When hexagonal CaP2Pd2Tb(0001) in P6_3/mmc, No. 194 is calculated with DFT (r2SCAN), the surface energy per unit area is 1.24 J/m2. When monoclinic FeKMn2O6 in C2/m, No. 12 is calculated with r²SCAN+U, the shear elastic modulus is 36 GPa and the E is 92 GPa. We ran DD-r²SCANH with spin-orbit coupling on monoclinic GaMgN4SbZn in Pc, No. 7 and found that its DD-r2SCANH minimum direct gap minus fundamental gap is 0.00 eV. We ran r²SCAN+rVV10 on Sr3Ag2S4 in R-3m and found that its net spin moment is 0.00 μB/atom. When tetragonal HfLu2MgN4(1 0 0) in I4/mmm, No. 139 is calculated with DFT (r2SCAN), the ionization potential is 3.44 eV. When half-Heusler IrSbTi in F-43m, No. 216 is calculated with DFT (r2SCAN), the electronic contribution to the dielectric constant from r2SCAN is 16.21. When rocksalt SeSn is calculated with DFT (PBEsol), the ρ is 6.24 g cm⁻³, the energy relative to competing phases is -69 meV atom⁻¹ and the N(EF) is 0.01 per eV per atom. When SeSn (Pnma) is measured, the density is 6.17 g/cm³ (273 K). We ran r²SCAN+U on monoclinic Co2F5 in C2/c, No. 15 and found that its maximum atomic magnetic moment μ_max is 3.10 Bohr magnetons, its μ0M is 0.00 T and its min(E_non-FM) − EFM is -66.9 meV per magnetic atom. When type-I clathrate Ge(1 0 0) in Pm-3n, No. 223 is calculated with DFT (r2SCAN), the surface energy per unit area is 0.93 J/m2. Experimentally, Ge (Fd-3m) has a surface energy of 1.06 J/m² ({111} implied). We ran hybrid DFT (HSE06) on monoclinic CrHo2O6 in C2/c, No. 15 (remark: 4f levels left out) and found that its computed band gap is 3.05 eV. We ran DFT (PBEsol) on tetragonal HfSn3 in P4_2/mnm, No. 136 and found that its ΔEf is -0.13 eV atom⁻¹. When orthorhombic ordered Ga0.2Al0.8As in Cmc2_1, No. 36 is calculated with r²SCAN+rVV10, the computed band gap is 1.70 eV.